Computed values

r²SCAN+rVV10 predicts that BaIn$_{2}$Se$_{4}$ (Cccm) has an absolute value of the nuclear quadrupole coupling constant of indium of 115 MHz and a highest ν$_{NQR}$(In) of 18.8 MHz. DFT (r2SCAN) predicts that Ta$_{2}$NbRh (P4$_{2}$/mmc) has an imaginary part of the interband dielectric function at 3 eV of 18 and an imaginary part of the interband dielectric function at 5 eV of 10. r²SCAN+U+rVV10 predicts that CuMoTeO$_{6}$ (P$\bar{4}$2$_{1}$m) has a magnetization of 0.10 T. r²SCAN shifted to the HSE06 gap gives RbTlCr2O8 (P-3) an energy at which direct absorption first reaches 1 per micrometre of 3.59 eV, a computed optical absorption onset relative to E$_{g}$ of 0.13 eV, an energy at which direct absorption first reaches 10 per micrometre of 3.72 eV, a coefficient of direct absorption for 589 nm light of 0.00 per μm and an ideal solar cell efficiency for a 0.5 μm thick absorber with direct absorption only of 0.9 %. r²SCAN+rVV10 gives C$_{20}$H$_{22}$N$_{2}$O (P1) an enthalpy of formation of -0.10 eV atom⁻¹. DFT (r2SCAN) gives InSbO4 (P21/c) a bulk/shear modulus ratio of 2.09, a longitudinal speed of sound of 6.76 km/s, a v$_{t}$ of 3.65 km/s, an average elastic wave velocity v$_{m}$ of 4.07 km/s, a Θ$_{D}$ of 526 K and a minimum lattice thermal conductivity κ$_{min}$ of 1.5 W m⁻¹ K⁻¹. DFT (r2SCAN) predicts that Ca$_{16}$Mg$_{12}$Al (Cm) has an enthalpy of formation of -0.04 eV atom⁻¹. DFT (r2SCAN) predicts that LaCu$_{3}$Ga$_{2}$ (P6$_{3}$/mmc) has a real part of the dielectric function at 633 nm of -4.0 and an ε″(633 nm) of 18.